First-principles data

4H-SiC (space group P63mc), Mg on Si's site next to N on C's site, 4H polytype, charge +1, spin 1, on the hexagonal site of C and the quasi-cubic site of Si, about Cs symmetry
functional: HSE06
net spin on all the C atoms: 1.83 electrons
net spin on all the Mg atoms: 0.10 electrons
net spin on all the N atoms: 0.01 electrons
net spin on all the Si atoms: 0.07 electrons